rev-vdW-DF2 gives RhPt₂Zn (space group Cmmm, orthorhombic) ((001) biaxial strain, ε = -4.5%) (remark: without LO-TO splitting) a highest-frequency Γ mode without LO–TO splitting of 259 1/cm. r²SCAN predicts that TiRuAl₂ (space group F4̄3m, cubic) (+2.4% biaxial strain in (001), no Poisson relaxation) has an energy relative to the unstrained structure of 16.73 meV atom⁻¹ and a half-trace of the in-plane stress tensor (compression negative) of 7.702 GPa. GGA-PBEsol gives ScIn2Al (space group I-4m2) a density of states N(E) averaged over approximately EF ± 0.2 eV of 0.571 states/eV per atom, an average Fermi velocity of 6.346 10⁵ m/s, a G_Hill of 46.81 GPa, a Young's modulus E in the Hill approximation of 115.9 GPa, an elastic stiffness c11 of 127.0 GPa and an elastic stiffness c12 of 58.66 GPa. HSE predicts that wurtzite CdSe (space group P63mc) (+2% biaxial strain in the (10-10) plane, other dimensions held) has a lowest zone-centre optic mode frequency (negative when imaginary) of 39.88 1/cm.